Calculated properties

| Compound | Space group | Functional | Remark | Alloy formation enthalpy from the Amm2 parent compounds Pb3ZnSeTe3 and Sn3ZnSeTe3 [meV/atom] |
|---|---|---|---|---|
| Pb2 Se1 Sn1 Te3 Zn1 | Pm | B1WC | doubtful: it includes the strain energy of another functional's geometry | 1.181 |